| formula | space group | case | theory | remark | result |
|---|---|---|---|---|---|
| clean (0001) surface of cobalt | - | reaction SiMe2(NMe2)2 → C6H17N2Si* + H* (by C-H scission; SiMe2(NMe2)2 = bis(dimethylamino)dimethylsilane), in-plane cell area 0.84 nm², pressure of the gas 10 Pa | transition-state theory on rev-vdW-DF2//r2SCAN+rVV10 | this method missed its lab check on sticking probabilities; crowded by its periodic images | Arrhenius activation energy of the reaction from the adsorbed state (250 °C) 0.45 eV; log10 of the rate constant of the reaction from the adsorbed state in s⁻¹ (250 °C) 8.0; log10 of the reverse rate constant in s⁻¹ (250 °C) 5.8; log10 of the reaction probability per collision (250 °C) -2.4 |
| gaseous AsCl2(NCO) | - | name: dichloro(isocyanato)arsine | binary-encounter-Bethe (BEB) theory on Hartree-Fock orbitals with an ωB97M-V threshold | not checked against measurements | total electron-impact ionization cross section at 100 eV 12.5 Å²; total electron-impact ionization cross section at 200 eV 10.0 Å²; total electron-impact ionization cross section at 500 eV 5.94 Å²; total electron-impact ionization cross section at 1000 eV 3.61 Å² |
| SF6 adsorbed on the Ru(0001)(2×2)-O surface with O in hcp hollows at 1/4 ML | - | molecular adsorption, coverage 0.99 nm⁻² | rev-vdW-DF2 | not checked against measurements; at best metastable, as a reacted form is lower in r2SCAN+rVV10 | adsorption energy (negative if bound) -0.25 eV |
| lanthanum-doped wurtzite Al0.67Sc0.33N (16.7% of cation sites) | - | (0001) film biaxially strained by -1%, one Al24Sc16La8N48 SQS, P reversal in 48 f.u., lowest path found, path unconstrained | r2SCAN+rVV10 | not checked against measurements | switching barrier 36.5 meV per formula unit |
| stack of 5 WSe2 monolayers arranged as AbA BaB AcA CbC BcB | - | anion positions in capital letters, lowest atomic plane first | optB86b-vdW | not checked against measurements | lattice constant (fixed at the lone layer's) 3.297 Å; interlayer binding energy (per interface) 25.13 meV/Å²; electrostatic potential step (vacuum above minus below) -101.6 mV; out-of-plane 2D polarization (positive upward) -0.900 pC/m |
| thallium monotelluride | I4/mcm | r2SCAN-relaxed structure | r2SCAN + spin-orbit coupling | without dispersion, so weakly bound layers or chains may lie too far apart | product ρλ of resistivity and mean free path (constant mean free path, along a) 141 ×10⁻¹⁶ Ω m²; product ρλ of resistivity and mean free path (constant mean free path, along c) 27.9 ×10⁻¹⁶ Ω m²; product ρλ of resistivity and mean free path (constant mean free path, from the conductivity's mean over directions) 59.9 ×10⁻¹⁶ Ω m² |
| CN on N-precovered Rh(111) (6.0 N/nm²) | - | supercell area of 1.01 nm² | RPBE//rev-vdW-DF2 | the same calculation in rev-vdW-DF2 missed its lab check on clean surfaces; the layer has a lower arrangement that the search missed | formation energy (against CH4(g), NH3(g) and H2(g)) 3.28 eV; change in adsorption energy from the clean surface (positive if weaker) 0.45 eV |
| bare W(110) | - | O atom (bonded to C and Si, and to W of the surface) of intact adsorbed SiMe3(OMe), coverage 0.88 per nm² | PBEsol ΔSCF on r2SCAN+rVV10 geometries | its lab check passed, but had no case like this | core-level O 1s binding energy (from the Fermi level, calibrated to one measured line) 533.04 eV |
| monoclinic hafnia | P21/c | H-vacancy pair (H_i–Vac_O), charge +1, at a 3-fold site of O, C1 symmetry, local vibrational mode: the 2nd highest of 2 | PBEsol at r2SCAN's lattice | the H fills the vacancy | harmonic wavenumber 1072 cm-1 |
| CH2CHCH2 adsorbate on Mo(111) | - | - | RPBE//rev-vdW-DF2 | the same calculation in rev-vdW-DF2 missed its lab check | formation energy (against CH4(g) and H2(g)) 2.69 eV |
| NiZrP2 | P4/nmm | r2SCAN-relaxed structure | LAK + Boltzmann transport with a constant relaxation time | the same calculation in r2SCAN missed its lab check on Hall coefficients for a constant mean free path; a component's sign depends on the scattering that is assumed; so anisotropic that a polycrystal's value can lie far from the mean | ordinary weak-field Hall coefficient at 295 K (negative if electron-like) (field along a) -3.62 ×10⁻¹⁰ m³/C; ordinary weak-field Hall coefficient at 295 K (negative if electron-like) (field along c) -3.41 ×10⁻¹⁰ m³/C; ordinary weak-field Hall coefficient at 295 K (negative if electron-like) (averaged over directions) -3.55 ×10⁻¹⁰ m³/C |
| amorphous 10:1:1 indium-gallium-zinc oxide | - | In atom (bonded to 5 O at 2.00 to 2.27 Å), quenched, defect-free, sample ID 2 | r2SCAN with semicore states | such values missed their lab check, which had only other elements; a learned potential made the glass; the sign means little, as η is near 1 | quadrupole coupling C_Q of ¹¹⁵In -173 MHz |
| SiH3(NMe2) adsorbed on hydroxylated hexagonal La2O3(0001), with 10.0 OH per nm² | - | molecular adsorption, coverage 0.83 nm⁻² | r2SCAN+rVV10 | one of several forms of this termination; the surface is metastable, as it has a lower form | deformation energy of the surface 0.60 eV; deformation energy of the adsorbate 1.82 eV; interaction energy of the deformed adsorbate and surface -3.39 eV; nonlocal dispersion term of the adsorption energy -0.37 eV |
| silicon-doped In2O3 (Ia-3) containing 9.5×10²⁰ cm⁻³ of substitutional Si_In (3.12% of that sublattice) | - | neutral dopants periodically arranged on sites of symmetry -3 with 6-fold oxygen coordination, undoped lattice constants from r2SCAN, SOC omitted | r²SCAN | the same calculation in HSE06 missed its lab check; another form is close in energy, and other methods may prefer it | rise of the absorption edge (undoped host with as many electrons in rigid bands) 1.221 eV; optical effective mass (undoped host with as many electrons in rigid bands) 0.389 m_e; unscreened plasma energy (undoped host with as many electrons in rigid bands) 1.84 eV |
| L12 Al3Sc | Pm-3m | (001) top surface, current along [100], single crystal with fully diffuse surfaces | r2SCAN + a Boltzmann size-effect model | not checked against measurements; its bulk resistivity comes from a calculation that missed its lab check | thin-film resistivity at 295 K (5 nm thick) 18.4 μΩ cm; thin-film resistivity at 295 K (10 nm thick) 12.9 μΩ cm; thin-film resistivity at 295 K (20 nm thick) 9.65 μΩ cm |
| an adatom of Y on free-standing monolayer InSe | - | - | HSE06 | the same atoms are lower as another defect; not checked against measurements | binding energy of the free neutral atom to the sheet (positive if bound) 3.17 eV |
| β-silicon nitride | - | P-C pair (P_Si–C_Si), 0 charge state, S = 1/2, symmetry close to C1 | r2SCAN on HSE06 geometries | - | net spin on all the C atoms 0.66 electrons; net spin on all the N atoms 0.18 electrons; net spin on all the P atoms 0.01 electrons; net spin on all the Si atoms 0.15 electrons |
| gaseous CCl2Br | - | name: bromodichloromethyl radical | ωB97M-V//ωB97X-D3(BJ) | - | C 2p share of the extra electron's orbital in the relaxed anion 37 %; Cl 3p share of the extra electron's orbital in the relaxed anion 24 %; C 2s share of the extra electron's orbital in the relaxed anion 21 %; Br 4p share of the extra electron's orbital in the relaxed anion 15 %; root-mean-square radius of the extra electron's orbital in the relaxed anion 1.8 Å |
| zinc-blende GaP | F-43m | Cu on Ga's site, in its lowest form at each charge | DD-r2SCAN | not checked against measurements | relaxation volume (charge 0) -4.9 Å³; slope of the formation energy with tensile biaxial strain in the (001) plane (charge 0, minimum over orientations) -1 meV/%; slope of the formation energy with tensile biaxial strain in the (001) plane (charge 0, maximum over orientations) 48 meV/%; slope of the formation energy with tensile strain under uniaxial stress along [110] (charge 0, minimum over orientations) -35 meV/%; slope of the formation energy with tensile strain under uniaxial stress along [110] (charge 0, maximum over orientations) 34 meV/% |
| wurtzite Al0.75Sc0.25N with Hf on 4.17% of the cation sites and C on 4.17% of the anion sites | - | stress-free, one quasi-random Al34Sc12Hf2C2N46 cell | r2SCAN+rVV10 | - | density 3.757 g/cm³; effective polar phonon frequency (perpendicular to c) 623 cm-1; effective polar phonon frequency (along c) 484 cm-1 |
| surface reaction CHCHCCHCHO(ads) + O(ads) → CHCHCCHCO(ads) + OH(ads) on Cu(111) | - | - | harmonic transition-state theory on r2SCAN+rVV10//rev-vdW-DF2 | the same calculation in rev-vdW-DF2 missed its lab check on barriers | log10 of the forward rate constant in s⁻¹ (200 °C, per site at unit coverages) 1.7; log10 of the forward rate constant in s⁻¹ (300 °C, per site at unit coverages) 3.7; log10 of the forward rate constant in s⁻¹ (400 °C, per site at unit coverages) 5.2; log10 of the backward rate constant in s⁻¹ (300 °C, per site at unit coverages) 1.7 |
| cleavage of the Si–O bond by aqueous NH2O⁻ in the Si(OH)2F-OSiH3 cluster model of SiO2 | - | with 3 extra explicit water molecules and 1 M etchant, via an associative route | ωB97M-V/C-PCM//B3LYP-D4 | this method missed its lab check | Gibbs energy of the reactant complex relative to the separated reactants (25 °C) -50.4 kJ/mol; Gibbs energy of the first transition state relative to the separated reactants (Si-O forms, 25 °C) -8.7 kJ/mol; Gibbs energy of the intermediate relative to the separated reactants (adduct, 25 °C) -39.7 kJ/mol; Gibbs energy of the second transition state relative to the separated reactants (Si-O breaks, 25 °C) 12.5 kJ/mol; Gibbs energy of the product complex relative to the separated reactants (25 °C) -26.1 kJ/mol |
| tetragonal (P42/nmc) ZrO2 co-doped with 3.12 at.% La and 3.12 at.% Ta (cation basis) | - | zero external stress, random alloy modelled by one Zr30LaTaO64 SQS | LDA | the same calculation in r2SCAN+rVV10 missed its lab check | mean static permittivity (at fixed strain) 43.5; lowest principal static permittivity (at fixed strain) 21.9; middle principal static permittivity (at fixed strain) 50.1; highest principal static permittivity (at fixed strain) 58.6 |
| V2H | I41/amd | r2SCAN structure | LAK | - | product ρλ of resistivity and mean free path (constant mean free path, along a) 6.98 ×10⁻¹⁶ Ω m²; product ρλ of resistivity and mean free path (constant mean free path, along c) 10.3 ×10⁻¹⁶ Ω m²; product ρλ of resistivity and mean free path (constant mean free path, from the conductivity's mean over directions) 7.82 ×10⁻¹⁶ Ω m² |